Formula; Space group; System; Functional; Remark; Result
ZnInGaO4; R3m, #160; Zr_{In} defect, ordered model, charge +1, no free-carrier scattering, 1e20 defects/cm³, averaged over directions; HSE06 (partly with r2SCAN force constants) + T-matrix and Boltzmann transport; "the same calculation in r2SCAN missed its lab check on dopants that give free carriers; the defect's scattering is probably a little low; the change in the bonds probably reaches beyond the atoms calculated; the real, disordered material conducts heat much less well"; "lattice thermal conductivity at 300 K (free paths limited by boundaries to 20 nm) 5.58 W/(m K); lattice thermal conductivity at 300 K (free paths limited by boundaries to 100 nm) 9.94 W/(m K); lattice thermal conductivity at 300 K (free paths limited by boundaries to 1000 nm) 16.7 W/(m K)"
3C-SiC; -; Ag_{Si} defect, neutral, 3 unpaired electrons, 1e20 defects/cm³; HSE06 (partly with r2SCAN force constants) + T-matrix and Boltzmann transport; "the same calculation in r2SCAN missed its lab check; leaves out scattering by the defect's spin or reorientation; may not be converged in the phonon mesh; from a small supercell, whose images affect the defect strongly"; "lattice thermal conductivity at 300 K (free paths limited by boundaries to 20 nm) 30.6 W/(m K); lattice thermal conductivity at 300 K (free paths limited by boundaries to 100 nm) 67.5 W/(m K); lattice thermal conductivity at 300 K (free paths limited by boundaries to 1000 nm) 108 W/(m K)"
alpha-Al2O3; -; C_{O} defect, charge +4, C relaxed off the site, like an interstitial beside a vacancy, no free-carrier scattering, averaged over directions; HSE06 (partly with r2SCAN force constants) + T-matrix and Boltzmann transport; "the same calculation in r2SCAN missed its lab check on dopants that give free carriers; the defect's scattering is probably a little low"; "lattice thermal conductivity at 300 K (1e17 defects/cm³) 37.3 W/(m K); lattice thermal conductivity at 300 K (1e18 defects/cm³) 37.1 W/(m K); lattice thermal conductivity at 300 K (1e19 defects/cm³) 34.9 W/(m K); lattice thermal conductivity at 300 K (1e20 defects/cm³) 24.4 W/(m K); lattice thermal conductivity at 300 K (1e21 defects/cm³) 11.5 W/(m K)"
AlN; -; Cl_{N} defect, neutral, Cl relaxed off the site, 1e20 defects/cm³; PBEsol (partly with r2SCAN force constants) + T-matrix and Boltzmann transport; "the same calculation in r2SCAN missed its lab check; the change in the bonds probably reaches beyond the atoms calculated"; "lattice thermal conductivity at 300 K (perpendicular to c) 80.8 W/(m K); lattice thermal conductivity at 300 K (along c) 89.5 W/(m K)"